r2SCAN predicts that Ba3Mn3O7 in C2/c, #15 has a theoretical Eg of 0.69 eV.
r²SCAN+U predicts that 1T-MnO2 in P-3m1, #164 has a theoretical Eg of 2.24 eV. Experiment gives MnO2 (β) a band gap of 0.26 eV (thermal gap from intrinsic conduction, intrinsic conductivity vs temperature).
r²SCAN+rVV10 predicts that BiAuBr6 in P-1 has a theoretical Eg of 1.39 eV.
HSE06 predicts that PdSi2S5 in Cm, #8 has a theoretical Eg of 2.40 eV.
HSE06 gives K4Cd2SnAs4 in I-42m, #121 a theoretical Eg of 1.22 eV.
HSE06 predicts that TlZnBr3 in Pm-3m, #221 has a theoretical Eg of 1.56 eV.
r2SCAN gives Li2Cu2HfS4 in R-3m, #166 a theoretical Eg of 0.00 eV.
r²SCAN+U predicts that Na2CuFeO4 in P-1, #2 has a theoretical Eg of 0.71 eV.
PBE predicts that inverse perovskite LiSrH3 in Pm-3m, #221 has a theoretical Eg of 1.86 eV.
r²SCAN+rVV10 predicts that GaHfTaO6 in P312 has a theoretical Eg of 3.66 eV.
HSE06 predicts that Cs3AgTeSe in R3c, #161 has a theoretical Eg of 2.69 eV.
HSE06 predicts that CsScI3 in P63/mmc, #194 has a theoretical Eg of 0.00 eV.
HSE06 gives Ca2CdSnS4 in I4/mmm, #139 a theoretical Eg of 0.00 eV.
HSE06 predicts that La2Si2O7 in C2/m, #12 has a theoretical Eg of 6.22 eV.
r2SCAN predicts that ScMn2Ga3 in P4/mmm has a theoretical Eg of 0.00 eV.
r²SCAN+U gives TlNiPO4 in Pna21, #33 a theoretical Eg of 3.20 eV.
r²SCAN+U predicts that Na2Mn5O10 in C2/m has a theoretical Eg of 0.89 eV.
HSE06 predicts that LiNO3 in R-3c has a theoretical Eg of 5.19 eV.
r2SCAN gives BaPdAs2 in Cmcm, #63 a theoretical Eg of 0.30 eV.
HSE06 predicts that Lu2WO6 in P312 has a theoretical Eg of 4.54 eV.
DD-r²SCANH with spin-orbit coupling predicts that BaCu2ZrSe4 in C2/m has a theoretical Eg of 0.64 eV.
PBE predicts that Li4Rh2PbGe in I-42d, #122 has a theoretical Eg of 0.00 eV.
r2SCAN gives Pb3(AsO4)2 in C2 a theoretical Eg of 3.97 eV.
r2SCAN predicts that Ba2La2Rh7 in P-3m1, #164 has a theoretical Eg of 0.00 eV.
HSE06 predicts that MnSn2Te3 in P4/nmm, #129 has a theoretical Eg of 0.34 eV.
r²SCAN+rVV10 predicts that NiVCl6 in R-3, #148 has a theoretical Eg of 0.44 eV.
r2SCAN predicts that gersdorffite-P213 (NiAsS) has a theoretical Eg of 0.00 eV.
HSE06 gives KCdScTe3 in R3m, #160 a theoretical Eg of 1.73 eV.
HSE06 gives Na2BeS2 in Ibam, #72 a theoretical Eg of 4.74 eV.
HSE06 gives CaAlH5 in C2/c, #15 a theoretical Eg of 4.10 eV.
HSE06 predicts that CuPS4 in C2/c, #15 has a theoretical Eg of 1.72 eV.
HSE06 gives rhombohedral BiFeO3 in R3c, #161 a theoretical Eg of 3.56 eV.